Computed values

## interstitial F at the Σ5 (310)[001] symmetric tilt grain boundary in rock-salt TiN, 1 solute atom per 0.57 nm²
RPBE results
remark: not checked against measurements
free-surface minus interface segregation energy per solute atom (Rice-Wang, negative = embrittling), with the most stable site on either fracture surface: -2.42 eV

## Cu-doped Σ5 (310)[001] symmetric tilt grain boundary of bcc Ta, 1 solute atom per 1.04 nm²
r2SCAN results
remark: only its sign was checked against measurements; the host has moments that may be an artifact; the cut leaves faces that lie above the crystal's plain ones
free-surface minus interface segregation energy per solute atom (Rice-Wang, negative = embrittling), with the most stable site on either fracture surface: -0.51 eV
change in the Griffith work of interfacial separation due to the solute (most stable site on either fracture surface): -0.08 J m-2

## interfacial Mn in the Cu(111)/TaN(111) coincidence cell (rocksalt TaN terminated by Ta), area per solute 0.72 nm², supercell with 13:9 surface cells, rotation angle 13.9°, in-plane strains in TaN of -2.3% and -2.3%
PBEsol results
remark: the same calculation in r2SCAN missed its lab check; an idealized interface, with no sites tried inside the TaN; the partner has distorted; the conductor would break within itself first
ΔW_sep per solute atom (Rice-Wang), solute on the Cu fracture surface, negative for embrittlement: 0.14 eV

## W substitution for Si at the (131) TB of C54 TiSi₂, one solute atom per 0.73 nm², Miller indices for the setting with short a, intermediate b and long c
RPBE results
remark: not checked against measurements
free-surface minus interface segregation energy per solute atom (Rice-Wang, negative = embrittling), with the most stable site on either fracture surface: 0.10 eV